First-principles data

crystal & system & method & remark & result \\
\hline
AlGaSb (93.75% Al)/InAs heterojunction on GaSb(001) & - & HSE06 with spin–orbit coupling & - & electron barrier from the first layer into the second -1.387 eV; hole barrier from the first layer into the second 0.226 eV; calculated first layer's gap 1.423 eV; calculated second layer's gap 0.263 eV \\
Pt$_3$Te$_4$(0001) [R$\bar{3}$m]/InGaAs$_2$(112) [P$\bar{4}$m2] [zincblende (110)] interface & - & r2SCAN+rVV10 & - & shortest distance across 2.85 Å; interface dipole 0.12 eV \\
Co$_3$O$_4$(100) [Fd$\bar{3}$m] on a K$_2$PtS$_2$(011) [Immm] substrate & - & r2SCAN+rVV10 with HSE06 band edges & - & valence offset (film less substrate) -1.23 eV; conduction offset (film less substrate) -0.43 eV \\
LaSb(100) [Fm$\bar{3}$m]/Ca$_2$SnO$_4$(101) [Pbam] interface & - & r2SCAN+rVV10 & - & shortest distance across 2.28 Å; interface dipole 1.26 eV \\
R-3m SrSn2As2(0001) on Pca21 HfO2(100) & - & r2SCAN+rVV10 & - & shortest distance across 2.97 Å; interface dipole -0.63 eV \\
B in place of Si at the interface of C54-TiSi2(111) on Si(001) & 0.56×10¹⁴ per cm² & r²SCAN & another sort of site lies lower; the reference site may not be converged; an idealized interface; this method failed its lab check & segregation energy (from the interior of Si) -1.06 eV; segregation energy (from the interior of C54-TiSi2) -1.88 eV \\
SrTiO$_3$(100) [Pm$\bar{3}$m]/HfS$_3$(001) [P2$_1$/m] interface & - & r2SCAN+rVV10 & - & shortest distance across 3.09 Å \\
Y$_2$BiO$_2$(101) [I4/mmm]/NiAl(110) [Pm$\bar{3}$m] interface & - & r2SCAN+rVV10 & - & work of separation 1.44 J/m²; shortest distance across 1.89 Å; contact potential -0.94 eV \\
monolayer PtSeTe stacked on monolayer PtSTe & - & r2SCAN+rVV10 with HSE06 band edges & - & electron barrier from the lower sheet into the upper 0.051 eV \\
LiGa(111) [Fd$\bar{3}$m]/NbN(10$\bar{1}$1) [P$\bar{6}$m2] interface & - & r2SCAN+rVV10 & - & work of separation 2.52 J/m²; shortest distance across 2.03 Å; contact potential -0.46 eV \\
P-3m1 CaZn2As2(0001) on P21 HfZrO4(001) [ferroelectric hafnia (100)] & - & r2SCAN+rVV10 & - & work of separation 0.82 J/m²; shortest distance across 2.01 Å; interface dipole 0.48 eV \\
amorphous Ta0.9Nb0.1O2.5 on Si & - & dielectric-dependent PBE0 & a learned potential made the glass; this method failed its lab check & calculated insulator gap 5.450 eV \\
HfO$_2$(110) [Fm$\bar{3}$m]/CaMoO$_4$(001) [I4$_1$/a] interface & - & r2SCAN+rVV10 & - & work of separation 0.74 J/m²; shortest distance across 2.18 Å; interface dipole 0.00 eV \\
CuInS$_2$(110) [I$\bar{4}$2d] on a Ga$_2$AsP(112) [P$\bar{4}$m2] [zincblende (110)] substrate, coincidence cell 2 & - & r2SCAN+rVV10 with dielectric-dependent hybrid r2SCAN band edges & not checked against measurements & valence offset (film less substrate) -0.20 eV; conduction offset (film less substrate) -0.89 eV \\
LaSn$_3$(100) [Pm$\bar{3}$m]/Mo$_5$Si$_3$(100) [I4/mcm] interface & - & r2SCAN+rVV10 & - & work of separation 2.92 J/m²; shortest distance across 2.68 Å; contact potential 0.17 eV \\
K$_{0.5}$Na$_{0.5}$NbO$_3$/Sr$_{0.5}$Ca$_{0.5}$HfO$_3$ heterojunction on Y$_{0.5}$Bi$_{0.5}$Sc$_{0.5}$Lu$_{0.5}$O$_3$(001) & - & a dielectric-dependent hybrid with spin–orbit coupling & - & hole barrier from the first layer into the second 0.657 eV; calculated first layer's gap 2.846 eV; calculated second layer's gap 6.493 eV \\